Calculated properties

| Compound | Symmetry | Theory | Calculated band gap [eV] |
|---|---|---|---|
| Mg4V2O9 | No. 165 | hybrid DFT (HSE06) | 3.44 |